Task: estimate the MACE-MPA-0+D3(BJ) (machine-learned potential) result for Si substituting for In in CuHg2InS4 (Pmn21) (1 in 4).
Answer: substitution energy E_sub 0.28 eV

Task: estimate the GW (G₀W₀@r²SCAN) result for ordered Hf0.75Zr0.25O2 (Pm).
Answer: calculated widest DOS gap near the Fermi level E_F 4.691 eV and calculated ε(lowest unoccupied) − ε(highest occupied) 4.691 eV

Task: estimate the DFT-r2SCAN result for a Pb-on-In substitution (Pb_In) in ordered ZnIn1.5Al0.5O4 (R-3m) (1 out of 6).
Answer: lattice constant a 6.240 Å, lattice parameter c 15.13 Å, avg. dopant–NN distance (6 neighbors) 2.273 Å and atomic volume change ΔΩ/Ω_0 2.308 %

Q: What does DFT-r2SCAN give for an As-on-Ge substitution (As_Ge) in Hf3GeCN (P-3m1) (1 out of 6)?
A: The lattice constant a is 3.266 Å, the lattice parameter c is 18.58 Å, the avg. dopant–NN distance (6 neighbors) is 2.792 Å and the atomic volume change ΔΩ/Ω_0 is -0.042 %.

Q: What does HSEsol give for a Ti-on-Y substitution (Ti_Y) (17-fold site) in YSi3 (I4/mmm) (1 out of 8)?
A: The density of states within about 0.4 eV of the Fermi energy is 0.330 states/eV per atom.

Q: What does SevenNet-0 (machine-learned potential) give for Sc2Cu4Ni2Ge (C2/m)?
A: The Hill-averaged shear modulus G_H is 29.28 GPa, the VRH-averaged elastic modulus E is 81.07 GPa, the highest Gamma-point phonon wavenumber of the calculated cell is 329.0 cm-1, the enthalpy of mixing ΔH_mix from the C2/m end members Sc2Ni6Ge and Sc2Cu6Ge is -26.19 meV atom⁻¹, the Poisson's ratio (Voigt–Reuss–Hill average) is 0.385 and the longitudinal wave speed c_L in a polycrystal is 4.730 km s⁻¹.

Q: What does DFT-HSE06 give for In5S8 (I-4m2)?
A: The density of states within about 0.4 eV of the Fermi energy is 0.647 states/eV per atom.

Task: estimate the DFT-HSE06 result for a (100) film of BaAg2GaGe (about 9 Å thick (on the ordered crystal's own axes), with Cu for the outermost Ag).
Answer: density of states within about 0.2 eV of the Fermi energy 0.331 states/eV per atom

Task: estimate the HSE12 result for a Sc3Pd2Cu(10-10) slab (P-3m1) (t_film = 11.9 Å) (remark: doubtful: it includes the strain energy of another functional's geometry).
Answer: surface formation energy 1.46 J/m^2

Task: estimate the PET-OMat-S (machine-learned potential) result for Ga2SnTe (I-42d).
Answer: Hill-averaged shear modulus G_H 19.22 GPa, VRH-averaged elastic modulus E 48.82 GPa, elastic tensor component C11 52.23 GPa, elastic tensor component C12 28.20 GPa, elastic tensor component C13 26.03 GPa and elastic tensor component C33 53.80 GPa

Q: What does DFT-PBEsol give for a Pd-on-Rh substitution (Pd_Rh) in La3Ir7Rh2 (C2/m) (1 out of 6)?
A: The substitution energy E_sub is -0.19 eV.

Task: estimate the DFT-PBEsol result for Ga3Al2N2P3 (Cm) (remark: doubtful: the gap is so narrow that the bands may be crossed or inverted).
Answer: calculated bandgap 0.10 eV